DFT results

LDA run on Ga4Sc3Ge2 (space group P-62m) (remark: doubtful: it includes the strain energy of another functional's geometry) finished: ΔH_f = -0.59 eV/atom
LAK run on ZrSc3N4 (space group Pm-3m), neutral Zr vacancy, 32-atom cell finished: mean density of states in a window of roughly ±0.4 eV centred on E_F = 0.009 states/eV per atom